## rhombohedral alumina (01-12) with a tantalum carbide (100) overlayer
r2SCAN+rVV10 with HSE06 band edges results
remark: this method failed a lab check: a barrier's change between two metals on one substrate
n-type SBH: 3.52 eV
p-type SBH: 4.68 eV

## NaTa2C2F (P4/nmm), (001) surface
r²SCAN results
work function φ: 1.71 eV

## Pt3Ta on top of a-HfO2
r²SCAN results
remark: a learned potential made the glass
metal work function after separation from the dielectric: 4.73 eV
unrelaxed work of separation: 2.14 J m⁻²

## calcium fluoride (111)/platinum(II) sulfide (101)
r2SCAN+rVV10 results
work of separation (WoS): 0.759 J m⁻²
closest atomic contact across the interface: 2.04 Å
interface dipole: -0.914 eV

## vanadium nitride (100)/molybdenum diselenide monolayer
r2SCAN+rVV10 results
unrelaxed work of separation W_sep: 0.650 J m⁻²
interfacial separation d_int: 2.91 Å
contact work function: 3.79 eV
shift of the vacuum level caused by the 2D overlayer: 0.392 eV

## magnesium bromide (0001) on a silver gallium telluride (101) substrate
r2SCAN+rVV10 with HSE06 band edges results
valence band offset ΔEv (positive if lower in the substrate): -2.77 eV
conduction band offset ΔEc (positive if lower in the substrate): 1.63 eV

## potassium tantalate (100) with a FeNi (001) overlayer
r2SCAN+rVV10 with HSE06 band edges results
remark: this method failed a lab check: a barrier's change between two metals on one substrate
n-type SBH: 0.0359 eV
p-type SBH: 3.39 eV

## MoTeS/molybdenum ditelluride bilayer
HSE06 with r2SCAN's spin-orbit shift results
theoretical Eg(bottom layer): 1.37 eV
theoretical Eg(top layer): 1.49 eV